Simulation summary

[r²SCAN] monoclinic Mo2Nb6Hf (C2/m, No. 12): formation energy per atom = -0.05 eV per atom
[r²SCAN] YbRu2P2 (I4/mmm): Yb 5d partial density of states at the Fermi level per eV per Yb atom = 0.27, Yb 4f partial density of states at the Fermi level per eV per Yb atom = 0.88, Ru 4d partial density of states at the Fermi level per eV per Ru atom = 0.34, P 3p partial density of states at the Fermi level per eV per P atom = 0.11
[r²SCAN] Ba4LaBi3O12 (Im-3m): calculated density = 7.33 g/cm³
[r²SCAN] Ca2Ir2Si2C (C2/m): shear modulus μ = 64.2 GPa, Young's modulus (Y) = 162 GPa, Poisson ratio = 0.26, calculated density = 7.34 g/cm³, B = 111 GPa, universal anisotropy index A^U = 0.25
[r2SCAN+U] monoclinic U2Gd4O11 (C2, No. 5): U magnetic moment = 0.90 μ_B
[r2SCAN+rVV10] rhombohedral LaCsPo2 (R-3m, No. 166): electron band mass = 0.55 m_0
[r²SCAN] CaCu4Au (F-43m): imaginary part of the interband dielectric function at 0.5 eV = 43, imaginary part of the interband dielectric function at 0.75 eV = 45, imaginary part of the interband dielectric function at 1 eV = 41, imaginary part of the interband dielectric function at 1.25 eV = 31, imaginary part of the interband dielectric function at 1.5 eV = 18, imaginary part of the interband dielectric function at 2 eV = 14
[r²SCAN] monoclinic Cu2La3Si4 (C2/m, No. 12): La 5d partial density of states at the Fermi level per eV per La atom = 0.56, La 4f partial density of states at the Fermi level per eV per La atom = 0.091, Cu 3d partial density of states at the Fermi level per eV per Cu atom = 0.11, Si 3p partial density of states at the Fermi level per eV per Si atom = 0.29
[r2SCAN+rVV10] Y2C electride: unscreened free-carrier plasma energy ħω_p = 2.50 eV, lowest principal unscreened plasma frequency = 1.73 eV, lowest plasmon energy ħω_pl = 8.51 eV, solar absorptance of an opaque sample = 62 %, daylight transmission at 10 nm thickness = 46 %, energy width ΔE of the hyperbolic window = 0.00 eV
[r²SCAN] ScCu2AgGa2 (P-3m1) (remark: metallic, and in good metals electrons carry most of the heat): B/G ratio = 2.31, P-wave velocity VP = 4.73 km/s, transverse speed of sound = 2.48 km/s, average sound speed v_avg = 2.77 km/s, θ_Debye = 331 K, amorphous limit of the lattice thermal conductivity = 0.87 W/m-K
[r²SCAN] VMoCr2 (P4/mmm): ratio of absorption cross-section to particle volume for a small sphere suspended in water at wavelengths of 400 to 700 nm = 7.2 μm²/μm³, ratio of absorption cross-section to particle volume for a small sphere suspended in water at wavelengths of 700 to 1350 nm = 4.4 μm²/μm³
[r²SCAN] orthorhombic Ga4PtBa (Pmma, No. 51): CIE 1976 lightness = 79, color coordinate a* = 0.00, colour coordinate b* = -2, CIE 1976 a,b chroma = 2
[HSE] orthorhombic NiTm2BaO5 (Pnma, No. 62) (remark: 4f moments left out): magnitude of the largest Ni magnetic moment within atomic spheres = 1.62 μ_B
[r²SCAN] orthorhombic PTe2O7 (Pca2_1, No. 29): EFG tensor eigenvalue Vzz for P = 1.50 ×10²¹ V/m², asymmetry parameter of the electric field gradient at P = 0.79
[r²SCAN] VWRh6 (P4/mmm): mean Bader charge on vanadium atoms = 1.29 e, mean Bader charge on tungsten atoms = 1.12 e, mean Bader charge on rhodium atoms = -0.40 e
[r2SCAN+U] monoclinic WCrBaO6 (C2, No. 5): electron density-of-states effective mass = 10 m_0, effective DOS Nc (T = 300 K) = 8.1e+20 cm⁻³, CB1–CB2 separation within the CBM spin channel = 1.68 eV, ΔE from CBM to opposite-spin CBM = 1.46 eV, hole effective mass mp* = 5.6 m_0, valence band DOS mass = 7.9 m_0